GeSe2 glass, reaction Ge-Se + H2O → Ge-OH + H-Se of one molecule with one Ge-Se bond, at one 2.4 Å bond picked for a low product, with the attacked Ge bonded to 4 Se, and the leaving Se to 1 Se and 1 Ge at an angle of 108° to the bond, in the product; r²SCAN+rVV10 (remark: a learned potential made the glass); distance from the attacked Ge to the leaving Se: 4.94 Å; distance from the attacked Ge to the molecule's O: 1.78 Å; distance from the molecule's O to the transferred H: 2.09 Å; distance from the leaving Se to the transferred H: 1.49 Å